First-principles data

B3LYP-D4/C-PCM run on first intermediate in the aqueous cleavage of the Ge-Ge bond of Ge(OH)3-GeH3 (a cluster model of germanium) by HF2⁻ with NH4⁺, 3 further explicit waters, etchant at 1 mol/L, its parts already together, associative path; at this point: adduct finished: Ge-Ge distance (bond to the leaving group) = 2.432 Å, Ge-F distance (new bond) = 2.050 Å, angle between the new bond and the bond to the leaving group = 87 degrees
B3LYP-D4/C-PCM run on first transition state in the aqueous cleavage of the Ge-Ge bond of Ge(OH)2F-GeH3 (a cluster model of germanium) by water, 3 further explicit waters, in pure water, associative path; at this point: Ge-O forms and 2 H transfers finished: Ge-Ge distance (bond to the leaving group) = 2.438 Å, magnitude of the imaginary frequency = 689 cm-1, Ge-O distance (forming bond) = 1.975 Å, angle between the forming bond and the bond to the leaving group = 98 degrees
B3LYP-D4/C-PCM run on second transition state of NH₂O⁻-induced Ge-Ge bond cleavage in the Ge cluster model GeH(OH)₂-GeH₃ in aqueous solution, 3 further explicit waters, etchant at 1 mol/L, associative path; at this point: Ge-Ge breaks finished: Ge-Ge distance (bond to the leaving group) = 3.197 Å, magnitude of the imaginary frequency = 96 cm-1
B3LYP-D4/C-PCM run on the first intermediate in the aqueous cleavage of the Ge-Ge bond of Ge(GeH3)(OH)2-GeH3 (a cluster model of germanium) by HF2⁻, 6 further explicit waters, etchant at 1 mol/L, associative path; at this point: adduct finished: Ge-Ge distance (bond to the leaving group) = 2.438 Å, Ge-F distance (new bond) = 2.180 Å, angle between the new bond and the bond to the leaving group = 84 degrees
B3LYP-D4/C-PCM run on intermediate in the aqueous cleavage of the Ge-Ge bond of GeH-Ge at a corner of a ten-atom cage cut from germanium and capped with H, as on a (111) face (a cluster model of germanium) by F⁻, 3 further explicit waters, etchant at 1 mol/L, direct path with no adduct; at this point: with the bond broken and a new group on the center finished: Ge-Ge distance (bond to the leaving group) = 3.574 Å, Ge-F distance (new bond) = 1.968 Å, angle between the new bond and the bond to the leaving group = 168 degrees
B3LYP-D4/C-PCM run on first intermediate in the aqueous cleavage of the Ge-Ge bond of Ge(OGeH3)2(GeH3)-GeH3 (a cluster model of germanium under its native oxide) by OH⁻, 3 further explicit waters, etchant at 1 mol/L, associative path; at this point: adduct finished: Ge-Ge distance (bond to the leaving group) = 2.450 Å
B3LYP-D4/C-PCM run on the third transition state in the aqueous cleavage of the Ge-Ge bond of Ge(OH)3-GeH3 (a cluster model of germanium) by HF with H3O⁺, 3 further explicit waters, etchant at 1 mol/L, its parts already together, associative path; at this point: H transfer finished: Ge-Ge distance (bond to the leaving group) = 4.173 Å, magnitude of the imaginary frequency = 667 cm-1
B3LYP-D4/C-PCM run on second transition state in the aqueous cleavage of the Ge-Ge bond of Ge(GeH3)(OH)2-GeH3 (a cluster model of germanium) by water, 4 further explicit waters, in pure water, associative path; at this point: Ge-Ge breaks finished: Ge-Ge distance (bond to the leaving group) = 3.367 Å, magnitude of the imaginary frequency = 87 cm-1